Calculated properties

The (010) surface of AgNiF3 (Cmcm) (ending in Ag over 2 F) was studied in r2SCAN+U, where its Δz of surface Ag (positive away from the slab center) equals -0.33 Å.
a (110)-oriented tetragonal La<sub>3</sub>Si<sub>2</sub> surface (P4/mbm) (half a plane of La termination above La) was studied in r²SCAN, where its Δz of surface La (positive away from the slab center) equals -0.12 Å.
Within r2SCAN+rVV10, a (001)-oriented tetragonal AgIn<sub>5</sub>Te<sub>8</sub> surface (P-42m) (half a plane of Ag termination above 2 Te) is found to have a Δz of surface Ag (positive away from the slab center) of -1.28 Å.
a (010)-oriented monoclinic GdP<sub>5</sub> surface (P2<sub>1</sub>/m) (half a plane of GdP termination above P) was studied in r²SCAN, where its Δz of surface Gd (positive away from the slab center) equals -0.56 Å and its Δz of surface P (positive away from the slab center) equals 0.21 Å.
Within r²SCAN, the (010) surface of MgZn2Se3 (Cc) (ending in MgZnSe2 over Zn2Se2) is found to have a Δz of surface Se (positive away from the slab center) of 0.16 Å, a Δz of surface Mg (positive away from the slab center) of -0.43 Å and a Δz of surface Zn (positive away from the slab center) of -0.50 Å.
The (100) surface of Na3Fe(CO3)(PO4) (P21/m) (ending in O over O and NaFeO2) was studied in r2SCAN+U, where its Δz of surface O (positive away from the slab center) equals -0.05 Å.
Within r2SCAN+U+rVV10, a (20-1)-oriented monoclinic chromium dibromide surface (C2/m) (Br termination above Cr) is found to have a Δz of surface Br (positive away from the slab center) of 0.10 Å.
a (001)-oriented tetragonal Ta<sub>2</sub>Au surface (P4<sub>2</sub>/mnm) (half a plane of Ta termination above Ta<sub>6</sub>Au<sub>5</sub>) was studied in r²SCAN, where its Δz of surface Ta (positive away from the slab center) equals -0.25 Å.